DFT results

LAK on r²SCAN geometries gives α-Ga2O3 (R-3c) with Ta on 3.12% of the Ga sites (1.3×10²¹ cm⁻³) (periodic array of neutral dopants, at the undoped r2SCAN lattice, site symmetry 1, no spin-orbit coupling) (remark: not checked against measurements; another form is close in energy, and other methods may prefer it) a share of the conduction band edge on Ta of 2.4 % and a spin splitting of the conduction band edge (minority minus majority) of 0.022 eV.